DFT results

Formula & Symmetry & System & Method & Remark & E_form [eV] \\
\hline
GaAl3P2As2 & R3m & neutral Cu interstitial, 32-atom cell, from the pure elements & r²SCAN & - & 2.23 \\
BiPt6Mg & No. 123 & neutral magnesium vacancy, 32-atom cell, from the pure elements & PET-OMat-S (machine-learned potential) & - & 3.15 \\
FeLaCa2O6 & No. 148 & neutral oxygen vacancy, 40-atom cell, from the pure elements & HSE06 & not the ground state; doubtful: it includes the strain energy of another functional's geometry & 0.53 \\
KH3Cu2S2O10 & C2/m & neutral Cu vacancy, 36-atom cell, from the pure elements & r²SCAN & doubtful & 3.30 \\
FeMn2Sr3O9 & No. 156 & neutral manganese antisite on the strontium site (site 3 of 3), 45-atom cell, from the pure elements & r²SCAN & - & 4.05 \\
InLaSr & No. 194 & neutral lanthanum antisite on the indium site, 36-atom cell, from the pure elements & r²SCAN & - & 3.05 \\
W3Nb2TaC3 & No. 156 & neutral tungsten vacancy (site 1 of 3), 36-atom cell, from the pure elements & SG4 & doubtful: it includes the strain energy of another functional's geometry & 4.08 \\
PtAu3 & Pmmm & neutral Au vacancy (next to 10 Au and 2 Pt), 32-atom cell, Pt-rich & r²SCAN & - & 0.82 \\
Bi4Pd3CaBa2 & No. 115 & neutral palladium vacancy (5-fold site), 30-atom cell, from the pure elements & PBEsol & - & 0.95 \\
Pb2KRbAs2 & No. 156 & neutral potassium vacancy, 24-atom cell, from the pure elements & MS1 & - & 1.82 \\
Y2CS & R-3m & neutral C-on-S antisite, 28-atom cell, from the pure elements & r2SCAN+D3(BJ)-ATM+SOC & - & 6.79 \\
Pt3IrCa2Si4 & No. 115 & neutral silicon vacancy (site 2 of 3), 30-atom cell, from the pure elements & HSE06 & doubtful: it includes the strain energy of another functional's geometry & 1.45 \\
Ag5Pd7 & No. 25 & neutral silver vacancy (next to 5 Ag and 7 Pd), 36-atom cell, Pd-rich & r²SCAN & - & 1.21 \\
YCu3P2 & P-1 & neutral Cu interstitial, 24-atom cell, from the pure elements & PBEsol & - & 2.19 \\
Al3PSb2 & No. 6 & neutral oxygen interstitial, 48-atom cell, from the pure elements & MACE-MPA-0 (machine-learned potential) & - & -2.61 \\
In2Ni6N & No. 225 & neutral indium vacancy, 36-atom cell, from the pure elements & r²SCAN & - & 1.98 \\
SnTiZrS6 & - & neutral tin antisite on the titanium site in a sheet, 36-atom cell, from the pure elements & PET-OMAD-S (machine-learned potential) & doubtful & 2.65 \\
Sn5Ge4Si3 & No. 6 & neutral silicon vacancy (next to 4 Sn), 24-atom cell, from the pure elements & optB88-vdW & doubtful & 0.49 \\
AlCrLa3S7 & No. 173 & neutral sulfur self-interstitial, 24-atom cell, from the pure elements & r²SCAN & doubtful: the cells may differ in a second way, such as a distortion that only some of them made, so their differences needn't come from the stated change & 1.39 \\
TiIrAl3 & Pm-3m & neutral Ir-on-Ti antisite, 30-atom cell, from the pure elements & r²SCAN & - & -0.48 \\
Sc2IrPtIn4 & Amm2 & neutral Ir-on-In antisite (12-fold site), 24-atom cell, from the pure elements & r²SCAN & - & 0.50 \\
CuNi5Ge2 & No. 55 & neutral nickel antisite on the copper site, 32-atom cell, from the pure elements & PBEsol & - & -0.46 \\
Ga3Pd4La2Si & No. 21 & neutral gallium vacancy (5-fold site), 30-atom cell, from the pure elements & PET-OMat-S (machine-learned potential) & - & 1.77 \\
BiSb5Te9 & No. 156 & neutral tellurium vacancy (site 9 of 9), 45-atom cell, from the pure elements & r2SCAN+D3(BJ) & - & 1.74 \\